Simulation summary

Calculations on ordered GaTe₀.₅Se₀.₅ (P6̄m2) with PBE+D3(BJ) yield an E_form of -0.40 eV per atom.

Experimentally, Ta2O5 (orthorhombic) at ambient pressure has a density of 8.27 g/cm³. With PBE, we obtain for Ta₂O₅ (I4/mmm) (at 5 GPa) an a-axis lattice constant of 5.249 Å, a unit-cell parameter c of 9.361 Å, a theoretical density of 5.691 g/cm³, a mean nearest-neighbour (NN) spacing of 1.894 Å, a shortest O nearest-neighbour distance of 1.866 Å and a d_max from O to its first coordination shell of 1.915 Å.

With WC, we obtain for ordered Sn₀.₅Ge₀.₂₅Si₀.₂₅ (Pmm2) (+1% isotropic strain within the (001) plane) a calculated E_g of 0.00 eV.

Calculations on MnTe (P6₃/mmc) (+1.2% isotropic strain within the (0001) plane) with PET-OMat-S (machine-learned potential) (remark: doubtful: it relaxed to a cell whose proportions differ from the given one's by over 8%) yield an E(ε) − E(0) of 2.180 meV per atom and an average in-plane stress (tensile positive) of 1.216 GPa.

Calculations on Al₄N₃P (P6̄m2) with HSE06@PBE yield a calculated lowest direct band-gap energy E_dir of 2.259 eV.

With PBE, we obtain for CuLaOSe (P4/nmm) (+2% isotropic strain within the (001) plane) a perpendicular strain ε_⊥ along the (001) normal of -2.262 %.

Calculations on CoNiSi4 (R-3m) with PET-OMat-S (machine-learned potential) yield a volume per atom of 13.0 Å³ per atom.

Calculations on C₂Si₅ (Imma) with PBE yield a calculated E_g of 0.72 eV.